a-InGaZnO (In:Ga:Zn = 2:1:2), O atom (neighbours Ga at 1.88 Å (which has 5 O), Zn at 2.04 Å (4 O), In at 2.18 Å (4 O), In at 2.25 Å (6 O); 2.43 Å from the defect) at an O vacancy (charge +2; the missing O was bonded to 2 In and 1 Zn; nearest metals In at 1.7 Å, In at 2.4 Å, Zn at 2.8 Å, Ga at 3.1 Å and Zn at 3.5 Å) by r2SCAN with a full core hole (remark: such values missed their lab check; a learned potential made the glass) → defect-induced shift of the same atom's O K-edge onset -0.24 eV, shift of the intensity-weighted mean energy of the O K-edge absorption vs. the same atom with the defect absent -0.28 eV
a-InGaZnO (In:Ga:Zn = 3:2:1), O atom (neighbours In at 2.06 Å (which has 4 O), In at 2.21 Å (5 O), In at 2.21 Å (6 O), In at 2.37 Å (6 O); 2.76 Å from the defect) at an O vacancy (charge +2; the missing O was bonded to 4 In; nearest metals In at 2.2 Å, In at 2.4 Å, In at 2.5 Å, In at 2.5 Å and In at 3.0 Å) by r2SCAN with half a core hole (remark: such values missed their lab check; a learned potential made the glass) → defect-induced shift of the same atom's O K-edge onset -1.06 eV, shift of the intensity-weighted mean energy of the O K-edge absorption vs. the same atom with the defect absent 0.02 eV
amorphous In-Ga oxide (In:Ga = 1:2), O atom (neighbours Ga at 1.88 Å (which has 4 O), Ga at 1.90 Å (4 O), Ga at 1.91 Å (4 O); 2.08 Å from the defect) at an O vacancy (charge +2; the missing O was bonded to 3 Ga; nearest metals Ga at 2.0 Å, Ga at 2.1 Å, Ga at 2.2 Å, In at 3.2 Å and Ga at 3.7 Å) by LAK with a full core hole on r2SCAN geometries (remark: such values missed their lab check; a learned potential made the glass; includes a lasting rearrangement of the glass) → defect-induced shift of the same atom's O K-edge onset 0.45 eV, shift of the intensity-weighted mean energy of the O K-edge absorption vs. the same atom with the defect absent 0.01 eV
a-InGaZnO (In:Ga:Zn = 2:2:1), O atom (of a hydroxyl; neighbours Zn at 2.04 Å (which has 5 O), In at 2.23 Å (6 O), In at 2.38 Å (7 O); H at 0.970 Å; 0.97 Å from the defect) at interstitial H (charge +1; as a hydroxyl; nearest metals In at 2.5 Å, In at 2.7 Å, In at 2.7 Å, In at 2.7 Å and Zn at 2.7 Å) by LAK with a full core hole on r2SCAN geometries (remark: such values missed their lab check; a learned potential made the glass; includes a lasting rearrangement of the glass) → defect-induced shift of the same atom's O K-edge onset 2.36 eV, shift of the intensity-weighted mean energy of the O K-edge absorption vs. the same atom with the defect absent 1.04 eV